Simulation summary

[MACE-MPA-0 (machine-learned potential)] AgCNS (Pnnm, no. 58), +0.75% biaxial strain in the (001) plane: strain energy = 0.231 meV/atom, mean in-plane normal stress in the tension-positive convention = 0.225 GPa
[r2SCAN+D3(BJ)] In5GaSe3S3 (P3m1, no. 156), +1.5% biaxial strain in the (0001) plane: strain energy = 3.592 meV/atom, mean in-plane normal stress in the tension-positive convention = 1.383 GPa
[SOGGA11] ordered InP0.2As0.8 (I-4m2, no. 119), +1.2% biaxial strain in the (001) plane: strain energy = 1.141 meV/atom, mean in-plane normal stress in the tension-positive convention = 0.604 GPa
[rVV10] Cu2CrS4 (P-42m, no. 111), -1% biaxial strain in the (001) plane: strain energy = 1.547 meV/atom, mean in-plane normal stress in the tension-positive convention = -1.231 GPa
[r2SCAN+D3(BJ)] InAlPAs (Pmm2), -0.75% uniaxial strain along [001]: strain energy = 0.278 meV/atom, uniaxial stress (+ tensile, − compressive) = -0.493 GPa
[r2SCAN+D3(BJ)-ATM] TiAu4 (I4/m), +1.6% biaxial strain in the (110) plane: strain energy = 4.965 meV/atom, mean in-plane normal stress in the tension-positive convention = 2.908 GPa
[PET-OMAD-S (machine-learned potential)] WZ gallium(III) arsenide, -1.5% biaxial strain in the (11-20) plane: strain energy = 4.062 meV/atom, mean in-plane normal stress in the tension-positive convention = -1.957 GPa
[r²SCAN] NaRb2TlF6 (R-3), -0.75% biaxial strain in the (0001) plane: strain energy = 0.381 meV/atom, mean in-plane normal stress in the tension-positive convention = -0.499 GPa
[r²SCAN] CsKWO2F4 (Cm), -1.5% biaxial strain in the (001) plane: strain energy = 1.168 meV/atom, mean in-plane normal stress in the tension-positive convention = -0.702 GPa
[GGA-PBEsol] zincblende cadmium(II) telluride, +3% uniaxial strain along [001]: strain energy = 2.239 meV/atom, uniaxial stress (+ tensile, − compressive) = 0.776 GPa
[r²SCAN] GaAl2B2N5 (R3m, no. 160), -2.25% biaxial strain in the (0001) plane: strain energy = 16.73 meV/atom, mean in-plane normal stress in the tension-positive convention = -13.55 GPa
[r2SCAN+SOC] monoclinic indium orthotantalate, -0.5% uniaxial strain along [010]: strain energy = 0.161 meV/atom, uniaxial stress (+ tensile, − compressive) = -0.856 GPa
[r²SCAN] Ca3S2Te (P-3m1), -2.25% biaxial strain in the (0001) plane: strain energy = 8.987 meV/atom, mean in-plane normal stress in the tension-positive convention = -2.446 GPa
[r²SCAN] Mg2SnSiN4 (I-42m, no. 121), -4.5% uniaxial strain along [100]: strain energy = 8.088 meV/atom, uniaxial stress (+ tensile, − compressive) = -4.358 GPa
[PET-MAD-S 1.6 (machine-learned potential)] CsBi2F7 (Cmmm, no. 65), -0.75% uniaxial strain along [001]: strain energy = 0.456 meV/atom, uniaxial stress (+ tensile, − compressive) = -0.949 GPa
[DFT-LDA] NbCo2Zn (Fm-3m, no. 225), -1.2% biaxial strain in the (001) plane (remark: doubtful): strain energy = -2.317 meV/atom, mean in-plane normal stress in the tension-positive convention = 2.183 GPa